When monoclinic ZnCdHg2S3Se [Pm] is calculated with DFT (r2SCAN), the mixing energy relative to Cd2Hg2S3Se and Zn2Hg2S3Se in the Pm structure is 4.083 meV per atom.